formula	symmetry	case	method	remark	isotropic ¹⁷O hyperfine constant A_iso [MHz]	¹⁷O dipolar hyperfine coupling T (A∥ = a_iso + 2T) [MHz]	eQV_zz/h at the ¹⁷O nucleus [MHz]	spin-up minus spin-down electron count in the atom's Voronoi cell [electrons]
o-HfO2	Pca2_1	Y_Hf-Y_Hf, charge -1, spin 1/2, about C1 symmetry, nucleus: O with 3 Hf at 2.05 to 2.28 Å, 2.37 Å from the atom with the most spin	DD-PBE0 on HSE06 geometries	this charge is never the stable one; the electron may be partly the host's own	-34.3	-43.0	-4.19	0.261